Calculated properties

Within r²SCAN, monoclinic Al8GaInAs4P6 (#6) (-0.75% biaxial strain in the (001) plane) (remark: doubtful) is found to have an electron effective mass m* of 0.34 m₀.

monoclinic AgCuSbO3 (#7) (at 2.5 GPa) was studied in r2SCAN+D3(BJ), where its harmonic average of the effective mass of holes over crystal directions equals 2.544 m₀.

rhombohedral GaHfS2 (#166) was studied in optB88-vdW, where its average volume per atom equals 24.1 Å^3/atom.

Within rev-vdW-DF2, monoclinic gallium(II) iodide (#8) (remark: doubtful) is found to have a harmonic average of the effective mass of holes over crystal directions of 0.973 m₀.

tetragonal Au4Zr (#87) (+1% biaxial strain in the (001) plane) was studied in r²SCAN, where its lattice parameter along the a axis equals 6.695 Å, its lattice parameter c equals 4.042 Å, its ρ equals 16.11 g/cm3, its average nearest-neighbor distance equals 2.875 Å, its minimum distance from Au to its nearest neighbors equals 2.864 Å and its longest Au–X distance (X = first-shell neighbor) equals 3.072 Å.

Within HSE, Be4Zn2Se5Te (P3m1) (-0.5% biaxial strain in the (0001) plane) is found to have an average volume per atom of 19.7 Å^3/atom.

cubic Pt6Ti2B (#225) was studied in PET-OMat-S (machine-learned potential), where its average volume per atom equals 15.0 Å^3/atom.

Within MACE-MPA-0 (machine-learned potential), tetragonal Ga2CuPS2 (#119) is found to have a lowest zone-center optical phonon frequency (negative if imaginary) of 70.57 cm-1.

monoclinic Y3AsS3 (#8) (on the lattice of In3AsS3) was studied in GW (G0W0 from r2SCAN), where its calculated min. direct gap equals 2.712 eV and its median of the energy distribution of optical transitions equals 6.146 eV.

monoclinic In4AgCo2Ti4 (#10) (+2.4% biaxial strain in the (001) plane) was studied in v2-sregTM (remark: doubtful: the average over energy may be far from the value at the Fermi level itself, and can even change the other way), where its electronic density of states near the Fermi level (within about 0.4 eV) equals 0.705 states/eV per atom.

Within MS2, orthorhombic AlB2N2P (#44) is found to have an electronic density of states near the Fermi level (within about 0.2 eV) of 0.119 states/eV per atom.

Within GGA-PBEsol, tetragonal AlW4Ta5 (#123) is found to have an elastic modulus C33 of 368.7 GPa, an elastic modulus C44 of 82.54 GPa, a polycrystalline Poisson's ratio ν (Hill average) of 0.333, a longitudinal sound velocity v_l (polycrystalline) of 4.616 km/s, an isotropic aggregate V_S of 2.310 km/s and a Debye temperature (elastic) of 303.0 K.

Within r²SCAN, hexagonal zirconium ditelluride (#194) (remark: doubtful: it includes the strain energy of another functional's geometry) is found to have a ΔE (vs. R-3m phase) of 107.2 meV per atom.

tetragonal ZnHgSnTe3 (#107) (at 1 GPa) was studied in r²SCAN, where its average volume per atom equals 27.5 Å^3/atom.

monoclinic Ta2BiGaO8 (#8) was studied in TASK (remark: doubtful), where its electron effective mass m* equals 3.67 m₀.

Within PET-OMat-S (machine-learned potential), tetragonal ZrCdN2 (#141) is found to have an arithmetic mean of the Voigt and Reuss shear moduli of 76.52 GPa, a Young's modulus (Voigt–Reuss–Hill average) of 199.5 GPa, an elastic modulus C11 of 289.7 GPa, an elastic modulus C12 of 159.2 GPa, an elastic modulus C13 of 124.9 GPa and an elastic modulus C33 of 186.2 GPa.

Within PET-OMat-S (machine-learned potential), tetragonal Al2RuNiLa (#129) is found to have an elastic modulus C44 of 21.14 GPa, a polycrystalline Poisson's ratio ν (Hill average) of 0.375, a longitudinal sound velocity v_l (polycrystalline) of 4.451 km/s, an isotropic aggregate V_S of 1.989 km/s and a Debye temperature (elastic) of 252.9 K.

tetragonal ScLaLi6 (#123) was studied in GGA-PBEsol, where its average volume per atom equals 22.3 Å^3/atom.

C32H30O8S2 (P-1) (at 1.5 GPa) was studied in vdW-DF-cx (remark: doubtful), where its electron effective mass m* equals 3.80 m₀.

Within r²SCAN, Sr2AsBr (R-3m) (on the lattice of Sr2AsCl) is found to have a bulk modulus of 39 GPa.

orthorhombic W2Hf2N3 (#44) (-1% biaxial strain in the (010) plane) was studied in r²SCAN, where its calculated E_g equals 0.00 eV.

Within GGA-PBEsol, SrCaPt4Sb4 (P4mm) (+3% biaxial strain in the (001) plane) is found to have an average volume per atom of 23.1 Å^3/atom.

trigonal PbGeSO6 (#149) was studied in GGA-PBEsol, where its Debye temperature (elastic) equals 452.4 K.

Within GGA-PBEsol, tetragonal FeMn3Ti4 (#139) (I4/mmm order with 50% unlike pairs) is found to have an electronic density of states near the Fermi level (within about 0.4 eV) of 1.057 states/eV per atom and a ΔE relative to the P4/mmm configuration of -0.475 meV per atom.